non-crystalline InGaZnO₄ carrying 6.9 OH per nm² of surface, surface Ga atom (bonded to 3 O, and to O of the adsorbate; 1.3 Å below the adsorbate-free surface's top heavy atom) beside intact adsorbed O3, adsorbed at an areal density of 0.86/nm²
functional: HSE06 ΔSCF on r2SCAN+rVV10 geometries
remark: its lab check passed, but had no case like this; one small patch, and a learned potential made the glass; the surface is metastable, as it has a lower form; a bond of the surface opens
Ga 2p3/2 binding energy shift relative to the substrate peak: 0.50 eV